gaseous RuF(CO) (name: carbonylfluororuthenium) was studied in CCSD(T)//ωB97X-D3(BJ) (remark: not checked against measurements; not a one-electron transition, so may not be a spectrum's first strong band), where its vertical ionisation energy (VIE) equals 9.58 eV.

Within rev-vdW-DF2, Mo in place of one Ru atom 2.3 Å below the Ru(10-11) surface is found to have a signed vertical distance of Mo above the clean slab's top atoms of -2.24 Å, a Mo off-centering distance of 0.04 Å, a distance between Mo and the closest Ru atom of 2.53 Å, a Bader net atomic charge Q(Mo) of 0.81 e and a maximum displacement of the host atoms of 0.04 Å.

the gas-phase reaction AlH2Et → AlH3 + C2H4 was studied in CCSD(T)//PBE0-D3(BJ) (remark: the same calculation in ωB97M-V missed its lab check), where its ΔH‡ (298 K), one step equals 122.2 kJ/mol.

Within ωB97M-V//ωB97X-D3(BJ), gaseous SiBr(OMe) (name: bromo(methoxo)silicon) is found to have a Br 4p contribution to the hole orbital after ionisation without geometry relaxation of 36 %, a Si 3s contribution to the hole orbital after ionisation without geometry relaxation of 32 %, a Si 3p contribution to the hole orbital after ionisation without geometry relaxation of 24 % and an rms radius of the hole orbital for vertical ionization of 1.9 Å.